First-principles data

According to GGA-PBE, the ScAlO₃ (112̄0) surface (R3c) (5.1 Å thick film) has an ionization energy of 6.40 eV.
As measured, GaSe (phase not stated) has an ionisation energy of 5.4 eV. According to PBEsol+D3(BJ), a sheet of γ-GaSe (R3m) (1 layer) has an ionization energy of 5.64 eV.
According to rVV10, a free-standing 2D crystal of TiPBr (P3m1) (5-layer stack) (remark: doubtful: the smearing may have much effect on the result) has an ionization energy of 4.37 eV.
At the vdW-DF2 level, a free-standing 2D crystal of GeSb₂Te₄ (R3m) (2-layer stack) (remark: doubtful) shows an ionization energy of 5.29 eV.